* 1T-NbTe₂ [#164], tin substitutional on tellurium, 5.56% Sn doping: optPBE-vdW (remark: doubtful: the cells may differ in a second way, such as a distortion that only some of them made, so their differences needn't come from the stated change) N(E) within ~0.4 eV of E_F 0.521 states/eV per atom